Calculated properties

[transition-state theory on HSE06-D3(BJ)//r2SCAN+rVV10 with a ωB97M-V cluster correction] α-cristobalite SiO₂(101) slab terminated by 4.9 single Si–OH groups per nm² of surface, etch step (*CH2)SiF3 + HF(g) + H2O(g) → *CH3 + H2O(g) + SiF4(g) (HF breaking the last Si-C back bond, with H2O as the proton's relay), 1.63 nm² slab model (remark: r2SCAN+rVV10 missed its lab check on barriers): log10 of the rate constant in s⁻¹ for reaction from the adsorbed state at 25 °C = -18.7, log10 of the rate constant in s⁻¹ for reaction from the adsorbed state at 250 °C = -5.3, log10 of the rate constant in s⁻¹ for reaction from the adsorbed state at 600 °C = 1.8
[transition-state theory on HSE06-D3(BJ)//r2SCAN+rVV10 with a CCSD(T) cluster correction] β-Si₃N₄(0001) (F: 6.0 nm⁻², NH: 6.0 nm⁻²), etch step (*N)SiF3 + HF(g) + H2O(g) → *NH + H2O(g) + SiF4(g) (HF breaking the last Si-N back bond, with H2O as the proton's relay; once the site has reacted with 2 HF), 1.50 nm² slab model (remark: r2SCAN+rVV10 missed its lab check on barriers): log10 of the rate constant in s⁻¹ for reaction from the adsorbed state at 25 °C = -13.3, log10 of the rate constant in s⁻¹ for reaction from the adsorbed state at 250 °C = -3.2, log10 of the rate constant in s⁻¹ for reaction from the adsorbed state at 600 °C = 2.1
[transition-state theory on rev-vdW-DF2//r2SCAN+rVV10] otherwise clean Si(001)-2×1, with its top layer of Ge, reaction GeH3* → GeH2* + H* (decomposition of an adsorbed fragment; the group's H moves to a surface Ge atom that is three or more bonds from its site, and its Ge atom bonds to a surface Ge atom that is two bonds from its site) at the two atoms of one dimer (Ge-GeH3 and Ge-H), 2.36 nm² cell (remark: r2SCAN+rVV10 missed its lab check on barriers; a state with two lone dangling bonds may have a lower, spin-polarized form): log10 k (k in s⁻¹) at 400 °C = 6.0, log10 k (k in s⁻¹) at 600 °C = 7.4, log10 k (k in s⁻¹) at 800 °C = 8.3, log10 k (k in s⁻¹) at 1000 °C = 8.9
[transition-state theory on r2SCAN+rVV10] Ge(111) whose outermost Ge atoms each hold one H, reaction Ge-H* + WF6 → Ge-WF5* + HF (ligand exchange on a hydrogen-ended surface), lateral cell area of 1.25 nm² (remark: not checked against measurements): log10 of the rate constant in s⁻¹ from the adsorbed state at 300 °C = -2.2, log10 of the rate constant in s⁻¹ from the adsorbed state at 400 °C = -0.2
[transition-state theory on r2SCAN+rVV10] hydroxylated m-HfO₂(-111) surface bearing 2.3 terminal and 2.3 bridging OH plus 2.3 H₂O per nm², reaction O-H* + AlMe2(OiPr) → O-AlMe(OiPr)* + CH4 (first ligand exchange), lateral cell area of 1.31 nm² (remark: this method missed its lab check on barriers; other bonds change too): log10 of the rate constant in s⁻¹ from the adsorbed state at 100 °C = 4.8, log10 of the rate constant in s⁻¹ from the adsorbed state at 200 °C = 6.5, log10 of the rate constant in s⁻¹ from the adsorbed state at 300 °C = 7.5, log10 of the rate constant in s⁻¹ from the adsorbed state at 400 °C = 8.3
[transition-state theory on rev-vdW-DF2//r2SCAN+rVV10] hydroxylated hexagonal La2O3(0001), with 10.0 OH per nm², reaction O-La(C5H5)2* + H2O → O-La(C5H5)(OH)* + CpH (co-reactant's ligand exchange; following O-H* + LaCp3 → O-La(C5H5)2* + CpH; the grafted La is bonded to one O and two OH of the surface), 1.20 nm² cell (remark: r2SCAN+rVV10 missed its lab check on barriers; the barrier may be largely the molecule's release from another site; the products lie above the transition state; the reference surface relaxed to a lower form; the surface rearranged as it relaxed): log10 of the rate constant in s⁻¹ from the adsorbed state at 400 °C = 8.2
[transition-state theory on r2SCAN+rVV10] otherwise H-covered Si(001)-2×1, reaction SnH3* + H* → SnH2* + H2(g) (elimination from an adsorbed fragment; the group's H leaves with the other site's H) at the two atoms of one dimer (Si-SnH3 and Si-H), 2.36 nm² cell (remark: not checked against measurements): log₁₀ k at 400 °C (barrier crossing, k in s⁻¹) = -1.1, log₁₀ k at 600 °C (barrier crossing, k in s⁻¹) = 2.4, log₁₀ k at 800 °C (barrier crossing, k in s⁻¹) = 4.7, log₁₀ k at 1000 °C (barrier crossing, k in s⁻¹) = 6.2
[transition-state theory on rev-vdW-DF2//r2SCAN+rVV10] clean GaP(001)-2×4 with mixed dimers, reaction PH2C(CH3)3(g) → PHC(CH3)3* + H* (dissociative adsorption; PHC(CH3)3 goes to the Ga atom and H to the P atom) at the two atoms of one dimer (bare Ga and bare P), 2.36 nm² cell (remark: r2SCAN+rVV10 missed its lab check on barriers): log10 of the rate constant (s⁻¹) for reaction from the adsorbed state at 400 °C = 6.1, log10 of the rate constant (s⁻¹) for reaction from the adsorbed state at 550 °C = 7.3, log10 of the rate constant (s⁻¹) for reaction from the adsorbed state at 700 °C = 8.2
[transition-state theory on RPBE//r2SCAN+rVV10] Ru(10-10) whose terrace holds 1.1 Cl atoms per nm², etch step *RuCl2 + *Cl → RuCl3(g) (the Ru is an adatom, and takes Cl from the terrace), A = 0.92 nm² per surface cell (remark: not checked against measurements; its electronic state is in doubt; r2SCAN+rVV10's magnetism here may be an artefact; the products lie above the transition state): log10 k for crossing the barrier at 25 °C (k in s⁻¹) = 5.3, log10 k for crossing the barrier at 250 °C (k in s⁻¹) = 8.5, log10 k for crossing the barrier at 600 °C (k in s⁻¹) = 10.2
[transition-state theory on HSE06-D3(BJ)//r2SCAN+rVV10] hydroxylated (0001) surface of α-Al₂O₃ with a bridging OH density of 15.3 nm⁻², etch step *Al + *OH + HF(g) + H2O(g) → *Al-F + H2O(g) + H2O(g) (HF turning OH into H2O, with H2O as the proton's relay), A = 1.37 nm² per surface cell (remark: not checked against measurements; a lower path may exist; a surface atom is also pulled from its site; the products lie above the transition state): log10 of the rate constant (s⁻¹) from the adsorbed state at 25 °C = -17.1, log10 of the rate constant (s⁻¹) from the adsorbed state at 250 °C = -4.6, log10 of the rate constant (s⁻¹) from the adsorbed state at 600 °C = 2.0
[transition-state theory on r2SCAN+rVV10] otherwise clean AlN(10-10) surface, reaction H* + H* → H2(g) (recombinative desorption) at two top atoms that face each other across a trough (Al-H and N-H), lateral cell area of 1.23 nm² (remark: this method missed its lab check on barriers; the products lie above the transition state): log10 k (k in s⁻¹) at 1100 °C = 9.1, log10 k (k in s⁻¹) at 1350 °C = 9.7, log10 k (k in s⁻¹) at 1600 °C = 10.1
[transition-state theory on ωB97M-V//r2SCAN+rVV10] bare MgO(100) surface, reaction WF6 → WF5* + F* (dissociative adsorption), lateral cell area of 1.41 nm² (remark: r2SCAN+rVV10 missed its lab check on barriers): log10 of the rate constant in s⁻¹ from the adsorbed state at 100 °C = -4.3, log10 of the rate constant in s⁻¹ from the adsorbed state at 200 °C = -0.5, log10 of the rate constant in s⁻¹ from the adsorbed state at 300 °C = 1.9, log10 of the rate constant in s⁻¹ from the adsorbed state at 400 °C = 3.7